Calculated properties

DD-PBE0 run on diffusion of the B interstitial or interstitialcy along the Σ5 (210)[001] symmetric tilt grain boundary in diamond-cubic Si, charge +1 (remark: not checked against measurements; no finite-size charge correction) finished: migration barrier (along [001]) = 1.01 eV, migration barrier (along [1-20]) = 1.12 eV, migration barrier in the easiest direction minus the bulk's = 0.19 eV
optB86b-vdW on r²SCAN geometries run on RhSi (rhodium silicide) (Pnma, #62), lithium hopping between interstitial positions, lattice parameters b < a < c (remark: not checked against measurements) finished: migration barrier (along [010]) = 1.29 eV, migration barrier (within the (100) plane) = 1.43 eV, migration barrier (in all three dimensions) = 2.11 eV, solution energy at the highest saddle (against bulk Li) = 2.18 eV
RPBE on r²SCAN geometries run on AuAl₂ intermetallic (Fm3̄m, #225), lithium diffusion via vacancies, Al-site substitutional–vacancy pair, vacancy also on the Al site (remark: not checked against measurements; activation energies built on it missed their lab check) finished: migration barrier (in all three dimensions) = 0.99 eV, top of the highest hop in which the guest moves (above the lowest guest-vacancy pair) = 0.55 eV
RPBE on r²SCAN geometries run on MoN (Pnma), Na migration by the interstitial mechanism, axes b < c < a (remark: not checked against measurements; the perfect host can distort, which makes this less sure) finished: migration barrier (along [010]) = 2.01 eV, migration barrier (in all three dimensions) = 2.11 eV, solution energy at the highest saddle (against bulk Na) = 9.79 eV, energy of the true interstitial above the lowest form, where it takes a host atom's site = 1.02 eV, migration barrier as a true interstitial, never resting on a host atom's site = 0.98 eV